Computed values

When Al3PtWTi (Amm2, No. 38) (uniaxial [010] strain of -1%) is calculated with r2SCAN meta-GGA, the longest distance from W to its first shell of neighbours is 3.015 Å and the mean transverse strain is 0.392 %. When Bi6Zr2HfCa3 (C2/m, No. 12) is calculated with r2SCAN meta-GGA, the mean distance from Zr to its 6 nearest neighbours is 3.021 Å and the mean distance from Hf to its 6 nearest neighbours is 3.000 Å. When Al5Mg (P1, No. 1) is calculated with MS-B86bl, the density of states within about 0.2 eV of the Fermi level is 0.397 states/eV per atom. When Cu2HfMg (P4/mmm, No. 123) is calculated with DFT (PBEsol), the phonon-limited resistivity at 300 K is 22.0 μΩ cm.